gaseous c-C4F7, name: heptafluorocyclobutyl radical by ωB97M-V//ωB97X-D3(BJ) => change in the cation's energy on relaxing from the neutral's geometry -0.59 eV, change in the anion's energy on relaxing from the neutral's geometry -0.82 eV